Mg2Pt2SnSi [Pmc21] | DFT-r2SCAN | calculated density: 9.10 g/cc | energy relative to competing phases: 75 meV per atom | energy of cohesion: 4.47 eV per atom | density of states at the Fermi level: 0.30 per eV per atom
hexagonal Al3 Ni2 Ru1 Sm3 [P-62m] | DFT-r2SCAN | calculated density: 7.21 g/cc | density of states at the Fermi level: 0.695 per eV per atom